(112)-oriented Pd5GaAs surface (space group P4/mmm), outermost layer 2 Pd, subsurface PdGaAs | DFT-r2SCAN | surface energy σ 1.3 J/m²
(1-11)-oriented ordered Hf0.5Zr0.5O2 surface (space group P-1), outermost layer O, subsurface O and O, from the bulk band edges | DFT-HSE06 | electron affinity (EA) 2.5 eV
(0001)-oriented ErPdSn surface (space group P-62m), outermost layer Pd2Sn3, subsurface Er3Pd and, on the other side, outermost layer Er3Pd, subsurface Pd2Sn3 | DFT-r2SCAN | average surface energy 1.45 J/m² | mean tensile surface stress τ (in-plane average) 0.6 N/m
wurtzite magnesium selenide, Br(Se) center, in the growth environment that most promotes this defect | r2SCAN+rVV10 with HSE06 band edges | midgap formation energy -0.22 eV
rutile-type zinc(II) fluoride, Cu(i) center | r2SCAN with HSE06 band edges | zero-phonon line energy E_ZPL for capture of an electron by the defect with charge +2 3.18 eV | relaxation energy for electron capture in charge state +2 1.89 eV | mean phonon energy of the q → q − 1 electron-capture transition with q = +2 43 meV | lower bound on the Huang–Rhys factor S for electron capture in charge state +2 44.2 | classical CC-diagram barrier to nonradiative electron trapping by a defect of charge +2 0.22 eV | luminescence peak if a centre of charge +2 captures an electron radiatively 1.29 eV
(010)-oriented LaMg2Ni surface (space group Cmcm), outermost layer La, subsurface 2 Mg | DFT-r2SCAN | azimuthally averaged tensile surface stress 1.3 N/m
LaF3 (space group P63/mmc), (10-10) surface, ending in half a plane of F over LaF2 | DFT-r2SCAN | position of filled surface states above the valence band edge 0.12 eV | energy of the lowest unoccupied surface state below the CBM 0.39 eV | azimuthally averaged tensile surface stress 2.3 N/m
(0001)-oriented Zr5Ga3 surface (space group P63/mcm), outermost layer half a layer of Zr, subsurface Zr3Ga3 | DFT-r2SCAN | surface energy σ 1.7 J/m²